r2SCAN+D3(BJ)-ATM run on Rh2ZnGe in Fm-3m, (110) surface, 8.4 Å film finished: electron work function = 4.9 eV
SG4 run on ordered LiTe0.5S1.5 (010) surface in No. 14, film thickness 11.3 Å finished: electron work function = 5.4 eV
r²SCAN run on YbCd2 in P63/mmc, (10-10) surface, 15.4 Å film finished: electron work function = 3.3 eV
r2SCAN+rVV10 run on ZrCoNiZn (110) surface in No. 216, film thickness 4.2 Å finished: electron work function = 3.8 eV
PBEsol run on Sr2MgSn (110) surface in No. 225, film thickness 17.0 Å finished: electron work function = 2.9 eV
r²SCAN run on Fe2Al, thin (0001)-oriented layer, film thickness ~10 Å, {111}-oriented with respect to the parent cubic axes, Mn in place of the outermost Fe finished: electron work function = 3.6 eV
HSE06 run on Au5Cu (010) surface in No. 38, film thickness 7.1 Å (remark: doubtful) finished: electron work function = 4.9 eV
r2SCAN+D3(BJ)-ATM run on Ti2ZrMoSe8, sulfur substituting for selenium (S_Se) (next to 1 Mo and 2 Ti) in a sheet, substituted fraction x = 1/16 finished: electron work function = 5.6 eV
optB88-vdW run on ZrAuIn, (10-10) film, about 12 Å thick (on the ordered crystal's own axes), with Ag for the outermost Au finished: electron work function = 4.1 eV
HSE06 run on Mg4Sc5Ni (101) surface in No. 123, film thickness 12.6 Å finished: electron work function = 3.4 eV
HSE06 run on Ru3CoAl4, (100) film, about 8 Å thick ({110} on the underlying cubic axes) finished: electron work function = 4.8 eV
HSE06 run on Ca5AuZn4 (110) surface in No. 123, film thickness 5.1 Å (remark: doubtful) finished: electron work function = 2.9 eV
r2SCAN+rVV10 run on FeZn2 (001) surface in No. 63, film thickness 4.2 Å finished: electron work function = 4.6 eV
optB86b-vdW+SOC run on BaMnIrAs2 (100) surface in No. 119, film thickness 3.9 Å (remark: not the ground state) finished: electron work function = 4.1 eV
r²SCAN run on Ba4SrAu5 in P4/mmm, (110) surface, 8.3 Å film finished: electron work function = 2.4 eV
AM05 run on V5MoMn4 (101) surface in No. 123, film thickness 11.3 Å finished: electron work function = 3.5 eV
LDA run on La4Sc (101) surface in No. 139, film thickness 7.2 Å finished: electron work function = 3.0 eV
r2SCAN+D3(BJ) run on YB (100) surface in No. 63, film thickness 5.3 Å finished: electron work function = 3.7 eV
PBEsol run on HfNb2MoC4 (010) surface in No. 12, film thickness 7.9 Å finished: electron work function = 3.8 eV
PBEsol+SOC run on MgMnAu2 in P4/mmm, (110) surface, 4.5 Å film finished: electron work function = 4.1 eV
LDA run on Sc3NiZn2 in P4/mmm, (110) surface, 9.1 Å film finished: electron work function = 3.8 eV
HSE06 run on Co2Pt, thin (110)-oriented layer, film thickness ~7 Å, {100}-oriented with respect to the parent cubic axes, Rh in place of the outermost Co (remark: doubtful: the cells may be in different spin or electronic states, so their differences needn't come from the stated change) finished: electron work function = 5.1 eV
r²SCAN run on IrAsTe in Pmn21, (100) surface, 9.8 Å film finished: electron work function = 5.0 eV
vdW-DF-cx run on CaCu2Al, thin (11-20)-oriented layer, t ≈ 10 Å, outermost Al atoms replaced with Sn finished: electron work function = 3.8 eV